Calculated properties

DFT-r2SCAN gives In6 O12 W1 (R-3) a theoretical density of 5.82 g/cm^3 and an energy of cohesion of 4.62 eV per atom.

DFT-r2SCAN gives a (001) slab of orthorhombic lanthanum scandium oxide (Pnma) a surface energy σ of 1.31 J m-2.

DFT-r2SCAN predicts that Al1 Cu1 Fe4 S8 (R3m) has a shear modulus G of 38 GPa and a Young's modulus of 97 GPa.

r2SCAN, at 300 K with vibrations predicts that Al1 Be3 Cu1 O5 (R3m) has a vibrationally corrected r²SCAN volume at 300 K of 8.11 Å³ per atom.

DFT-r2SCAN predicts that the (001) surface of karrooite (MgTi2O5) (Cmcm) has a surface energy σ of 0.84 J m-2.

r2SCAN+rVV10 predicts that hafnium titanate (P21212) has a shear modulus G of 90 GPa and a Young's modulus of 239 GPa.

DFT-HSE06 gives MgAgAs-type LuPtSb a computed minimum direct energy gap of 0.42 eV.

DFT-r2SCAN gives the (10-10) surface of Cs2TiMo3O12 (P321) a surface energy σ of 0.04 J m-2.